DFT results

[MACE-MPA-0 (machine-learned potential)] Mn2Fe3Sn3 (Pmmm, #47): volume = 15.7 Å³/atom
[DFT (PBEsol)] TiPtNi2Ge2 (P4mm, #99): volume = 13.6 Å³/atom
[DFT (PBEsol)] CoNiSi2 (Pmc2_1, #26), under biaxial strain of -1% in the (001) plane: volume = 11.5 Å³/atom
[HISS] Cr4Mn2CAs (P-3m1): volume = 11.0 Å³/atom
[DFT (PBEsol)] PtCo4Ni (P3m1, #156): volume = 11.4 Å³/atom
[r2SCAN meta-GGA] HfNi4Zn (F-43m, #216): volume = 12.4 Å³/atom
[HSE06 hybrid DFT] Rb4ZnCdPbSn (Cm, #8): volume = 42.4 Å³/atom
[r2SCAN meta-GGA] BaCa2CuSi2O8 (P-3m1, #164): volume = 12.4 Å³/atom